First-principles data

The initial uptake of bis(cyclopentadienyl)ruthenium after the inhibitor trimethoxy(propyl)silane (100 Pa; a layer with a one-molecule gap in each cell wherever it stays) on pristine Ru(0001) compared to a-SiO2 with a surface OH density of 4.1 per nm² (at 10 Pa precursor) was studied in transition-state theory on r²SCAN+rVV10 (no better than guessing on published processes) (remark: this method missed its lab check on sticking probabilities; first steps on ideal surfaces, not a film's selectivity; one patch of a glass that a learned potential made; the slab has a lower form; this approach missed its lab check on selectivity; uptake on Ru(0001) is rough), where its log10[uptake rate on Ru(0001) / uptake rate on SiO2] at 150 °C equals 18.1, its log10[uptake rate on Ru(0001) / uptake rate on SiO2] at 250 °C equals 14.1 and its log10[uptake rate on Ru(0001) / uptake rate on SiO2] at 350 °C equals 11.1.